Computed values

1. BaThO3 in Imma, no. 74: DFT-r2SCAN static dielectric constant 26
2. ScMoO4 in C2/m, no. 12: DFT-r2SCAN calculated band gap 0.8 eV
3. TbNiSi3 in Cmmm, no. 65, element: Ni: DFT-r2SCAN mean screening shift of Ni 2p3/2 0.12 eV
4. AgI in P-6m2, no. 187: r²SCAN+rVV10 static dielectric constant 16; vs experiment: AgI (phase not stated): static permittivity = 7 (low temperature)